[transition-state theory on r2SCAN+rVV10 (no better than guessing on published processes)] bare Mo(110) versus methylated amorphous SiO2 (a model of SiOCH), with 2.8 Si-CH3 and 1.4 OH per nm², initial uptake of MoF6 with no inhibitor, precursor at 10 Pa (remark: this method missed its lab check on sticking probabilities; first steps on ideal surfaces, not a film's selectivity; one patch of a glass that a learned potential made; the slab may have a lower form; this approach missed its lab check on selectivity; uptake on Mo(110) may be too high): log10 of the ratio of the uptake rate on Mo(110) to that on SiOCH at 250 °C = 7.3, log10 of the ratio of the uptake rate on Mo(110) to that on SiOCH at 400 °C = 6.7, log10 of the ratio of the uptake rate on Mo(110) to that on SiOCH at 550 °C = 6.2